First-principles data

Within r2SCAN meta-GGA, a P-on-O substitution in monoclinic hafnium(IV) oxide (#14) (3-coordinate O site, mean O–Hf bond length 2.08 Å, spin-only moments 0 μB (charge +1) and 1 μB (charge 0)) (remark: it has rearranged away from the named sites; a lower electronic state was found; one charge is never the lowest (negative U); the carrier changes its orbital on the way; such barriers missed their lab check, and real ones can be far lower) is found to have a Marcus capture barrier (electron capture at charge +1) of 0.00 eV.

Within r2SCAN meta-GGA, Ni on Si's site in 3C-SiC (F-43m) (net spin 1 μB at charge +1 and 2 μB at charge 0) (remark: such barriers missed their lab check, and real ones can be far lower) is found to have a Marcus capture barrier (electron capture at charge +1) of 1.27 eV and a Marcus capture barrier (hole capture at charge 0) of 0.04 eV.

A Mo interstitial in gallium mononitride (GaN) (spin magnetic moments of 0 and 1 μB in charge states +4 and +3, respectively, metastable in charge state +3) was studied in HSE06 hybrid DFT (remark: such barriers missed their lab check, and real ones can be far lower), where its Marcus capture barrier (electron capture at charge +4) equals 0.40 eV, its classical capture barrier from the configuration-coordinate curves (hole capture at charge +3) equals 0.00 eV and its Marcus capture barrier (hole capture at charge +3) equals 0.00 eV.

Interstitial C in β-Si3N4 (P63/m) (net spin 2 μB at charge 0 and 1 μB at charge -1) was studied in HISS (remark: other motions may carry the capture; such barriers missed their lab check, and real ones can be far lower), where its Marcus capture barrier (electron capture at charge 0) equals 0.68 eV.

A Ru interstitial in alpha-aluminum(III) oxide (spin magnetic moments of 1 and 0 μB in charge states +3 and +2, respectively, metastable in charge state +2) was studied in HISS (remark: such barriers missed their lab check, and real ones can be far lower), where its Marcus capture barrier (hole capture at charge +2) equals 0.68 eV.

A Hg-on-Zr substitution in m-zirconium(IV) oxide (spin magnetic moments of 1 and 0 μB in charge states +1 and 0, respectively, metastable in charge state +1) was studied in HSE06 hybrid DFT (remark: the host also self-traps holes; such barriers missed their lab check, and real ones can be far lower), where its Marcus capture barrier (hole capture at charge 0) equals 0.00 eV.

Within r2SCAN meta-GGA, interstitial H in HfZrO4 (Pc) (net spin 0 μB at charge +1 and 1 μB at charge 0) (remark: one charge is never the lowest (negative U); the host also self-traps holes; from an extrapolated curve; such barriers missed their lab check, and real ones can be far lower) is found to have a Marcus capture barrier (hole capture at charge 0) of 2.49 eV.

An In vacancy in bixbyite diindium trioxide (6-coordinate In site, mean In–O bond length 2.19 Å, spin-only moments 1 μB (charge 0) and 0 μB (charge -1)) was studied in HSE06 hybrid DFT (remark: one charge is never the lowest (negative U); a lower electronic state was found; the host also self-traps holes; such barriers missed their lab check, and real ones can be far lower), where its Marcus capture barrier (hole capture at charge -1) equals 0.08 eV.